Q: What does r2SCAN+rVV10 give for I4/mmm In(101)/F-43m ScNiSb(110) (remark: this method failed a lab check: work of separation)?
A: The ideal work of separation (W_sep) is 1.51 J/m².

Q: What does r2SCAN+rVV10 give for a film of Ni(111) on LaAlO₃(10−14) (remark: this method failed a lab check: a work of adhesion's change between two substrates)?
A: The separation work is 1.51 J/m², the Wad (capped at 2γ_metal) is 1.51 J/m² and the contact angle (CA) is 113 °.

Task: estimate the r2SCAN+rVV10 with HSE06 band edges result for ML PdSe₂ contacted by PtTe (remark: this method failed a lab check: a barrier's change between two contacts, against spectra).
Answer: Schottky barrier to the conduction band 1.14 eV and Schottky barrier to the valence band 1.11 eV

Q: What does r2SCAN+rVV10 with HSE06 band edges give for F-43m ScPdSb(110) deposited on Fm-3m BaF₂(110)?
A: The VBO (film relative to the substrate) is 6.08 eV and the CBO (film relative to the substrate) is -2.36 eV.

Task: estimate the r2SCAN+rVV10 result for P63/mmc Na3Sb(0001) on R-3c Al2O3(0001), fit 3.
Answer: ideal work of separation (W_sep) 1.38 J/m², minimum distance across the interface d_min 2.19 Å and interfacial dipole shift -0.771 eV

Task: estimate the r2SCAN+rVV10 result for Pnnm PtGe2(110) on P4/ncc Sr3SiO5(100) (remark: this method failed a lab check: work of separation).
Answer: ideal work of separation (W_sep) 0.824 J/m²

Q: What does r2SCAN+rVV10 with HSE06 band edges give for P4/nmm BaHI(001) deposited on I-42d ZnGeP₂(100)?
A: The VBO (film relative to the substrate) is -0.502 eV and the CBO (film relative to the substrate) is 1.12 eV.

Q: What does r2SCAN+rVV10 give for R-3m Ti₅Al₂C₃(0001)/I-42d MgGeAs₂(100) (remark: this method failed a lab check: work of separation)?
A: The ideal work of separation (W_sep) is 3.53 J/m².

Q: What does r2SCAN+rVV10 give for P-31c Ti₆O(0001)/R-3c FeBO₃(0001) (remark: this method failed a lab check: work of separation)?
A: The ideal work of separation (W_sep) is 3.51 J/m².

Q: What does HSE06 + spin-orbit coupling give for the interface of Al₀.₂₅Ga₀.₇₅As₀.₆₈₇₅P₀.₃₁₂₅ with GaP₀.₁₈₇₅As₀.₈₁₂₅, (001) orientation, at the in-plane lattice constant of GaAs?
A: The CBO (second layer relative to the first layer) is -0.219 eV, the VBO (first layer relative to the second layer) is -0.177 eV, the calculated band gap of the first layer is 1.86 eV and the calculated band gap of the second layer is 1.46 eV.

Task: estimate the r2SCAN+rVV10 result for Cm ScAl₃N₄(010) [wurtzite (11-20)]/Pnma GeS(001).
Answer: ideal work of separation (W_sep) 0.806 J/m², minimum distance across the interface d_min 1.93 Å and interfacial dipole shift -0.737 eV

Q: What does r2SCAN+rVV10 give for I4/mmm TiAl₃(112)/F-43m BN(110) (remark: this method failed a lab check: work of separation)?
A: The ideal work of separation (W_sep) is 1.93 J/m².